Ti4Sr4O11 (space group Pmm2), v_Sr (q = 0) center (site 1 of 4), 38-atom simulation cell by optB88-vdW → density of states within about 0.4 eV of the Fermi level 0.223 states/eV per atom, spin polarisation near the Fermi level 22.83 %, net spin moment of the cell 1.828 μB, largest spin moment on one atom 0.238 μB
V6Cr7 (space group R-3m) by optB88-vdW → density of states within about 0.4 eV of the Fermi level 1.139 states/eV per atom
(101)-oriented Zn3Au2Nb surface (space group P4/mmm), 11.1 Å slab by SOGGA → theoretical band gap 0.00 eV
NiS6F2 (space group C2/m), 2D sheet, 1 ML by rVV10 (remark: not the ground state) → electron affinity 5.11 eV
(100)-oriented Al2NiY surface (space group Cmmm), 10.4 Å slab by HSE06 hybrid DFT → theoretical band gap 0.00 eV
TaFePt2 (space group I4/mmm) by MACE-MPA-0 (machine-learned potential) (remark: without LO-TO splitting) → highest zone-center phonon frequency 203 cm-1
CuCoMgO4 (space group Imma), v_Co (q = 0) center, 28-atom simulation cell by EV93 (remark: doubtful: the moment doesn't fit the electron count, so bands are partly filled on this k-mesh) → theoretical gap between filled and empty levels 0.000 eV
(010)-oriented PtPdRb2O4 surface (space group Amm2), 9.7 Å slab by HSE06 hybrid DFT (remark: doubtful: it includes the strain energy of another functional's geometry) → surface energy 0.17 J/m2
In3Pd12Co (space group P4/mmm), v_Pd (q = 0) center (site 5 of 5), 32 atoms per supercell, pure elements as reference by DFT (PBEsol) → formation energy 1.21 eV
NbMoSe4 (space group Pmma) by optB88-vdW → density of states within about 0.4 eV of the Fermi level 0.627 states/eV per atom
(001)-oriented Ni5GeAs2 surface (space group Immm), 5.6 Å slab by DFT-LDA → work function 5.05 eV
Na2FrAsS4 (space group I-42m), Te_S center, 1-in-16 replacement by r2SCANh → theoretical widest gap near the Fermi level 2.704 eV, theoretical gap between filled and empty levels 2.704 eV
low-pressure magnesium boronitride, Ta_Mg center (3-fold site), 1-in-24 replacement by r2SCAN meta-GGA → lattice constant a 3.571 Å, lattice constant c 15.70 Å, mean distance from the doped site to its 3 nearest neighbours 2.074 Å, change in volume per atom 0.145 %
Zr3O (space group P6_322), Br_O center, 1-in-6 replacement by vdW-DF2 → substitution energy 6.44 eV
tungstyl chloride (space group Cc), 2D sheet, 2 layers thick by HSE12s → electron affinity 5.83 eV
PtAgCu2 (space group R-3m) by r2SCAN meta-GGA → lattice constant a 2.736 Å, lattice constant c 51.96 Å
Pd6AgYO8 (space group Pm-3), Pd_i (q = 0) center, 32 atoms per supercell, pure elements as reference by DFT (PBEsol) → formation energy 3.30 eV
YRuSn2 (space group Cmcm), (001) surface, 7.4 Å film by PET-OMat-S (machine-learned potential) → surface energy 1.06 J/m2
Sn4HfSSe9, Cl_Se center (site 2 of 9) in a sheet, 1-in-18 replacement by DFT (PBEsol) (remark: doubtful) → work function 5.31 eV
Al5P3As2 (space group C2), v_P (q = 0) center (site 2 of 2), 30-atom simulation cell by r2SCAN meta-GGA → net spin moment of the cell 1 μB, largest spin moment on one atom 0.070 μB
CsAgCl2 (space group Cmcm), (001) surface, 8.3 Å film by r2SCAN meta-GGA → mean distance to the nearest neighbour 2.791 Å, distance between the film's outermost nuclei 5.948 Å, shortest distance between two atoms 2.516 Å
Cr2V5Ti (space group I4/mmm) by r2SCAN meta-GGA → density of states within about 0.4 eV of the Fermi level 1.429 states/eV per atom
Nb4O5 (space group P4_2/nmc), Hf_Nb center, 1-in-16 replacement by HSE06 hybrid DFT → density of states within about 0.4 eV of the Fermi level 0.178 states/eV per atom
AlMn3Sc2 (space group R-3m) by PBEsol+SOC → density of states within about 0.4 eV of the Fermi level 0.992 states/eV per atom
BiAlSe (space group P2_1/m) by DFT-LDA → theoretical smallest direct gap 0.729 eV
matlockite-type cerium(III) oxychloride by DFT (PBEsol) → lattice constant a 3.980 Å, lattice constant c 6.817 Å, density 5.891 g/cm³, mean distance to the nearest neighbour 2.583 Å, shortest distance between two atoms 2.330 Å; vs experiment: a = 4.08, c = 6.831 Å (PbFCl type), density = 5.5 g/cm³ (tetragonal)
NiPdRu2SiGe3 (space group Cm) by r2SCAN meta-GGA → theoretical band gap 0.00 eV
Mn9SiGe2 (space group P-3m1) by vdW-DF-C09 → density of states within about 0.4 eV of the Fermi level 1.327 states/eV per atom, spin polarisation near the Fermi level -4.68 %, largest spin moment on one atom 2.302 μB
CuBaP2O7 (space group P-1), v_O (q = 0) center (site 6 of 7), 44-atom simulation cell by AM05 (remark: doubtful: the moment doesn't fit the electron count, so bands are partly filled on this k-mesh) → net spin moment of the cell 0.602 μB, largest spin moment on one atom 0.556 μB
(010)-oriented gallium orthotantalate surface (space group Pna2_1), 13.9 Å slab by HSE06 hybrid DFT → theoretical smallest direct gap 4.920 eV
AuPt2Sc3 (space group P4/mmm), v_Sc (q = 0) center (8-fold site), 24 atoms per supercell, pure elements as reference by PET-OMat-S (machine-learned potential) → formation energy 2.66 eV
FeTaZr2 (space group P4mm) by PET-OMat-S (machine-learned potential) → volume 18.5 Å³/atom